{"compound": "a Ga dangling bond (backed by two As and one O) with added Cl near the interface of Al2O3 on cation-terminated In0.5Ga0.5As(001)", "system": "0.4 Å into the In0.5Ga0.5As from interface 1, the upper cation-terminated (001) face of In0.5Ga0.5As against Al2O3", "method": "DFT-HSE06", "remark": "one site in one model; shallow levels aren't counted; a lower structure may be missing", "stable charge across the gap of In0.5Ga0.5As [e]": 0.00}